Calculated properties

Compound	Symmetry	Functional	Remark	Energy of formation [eV/atom]
V6MoRu	P4/mmm	HSE06	doubtful: it includes the strain energy of another functional's geometry	-0.25
ordered SnW0.5Mo0.5Te4	P3m1	rev-vdW-DF2	-	-0.03
ZrIr2Pd	P4/mmm	vdW-DF-cx	-	-0.71
ordered In0.125Ga0.875Se0.875S0.125	P3m1	LDA	doubtful: it includes the strain energy of another functional's geometry	-0.55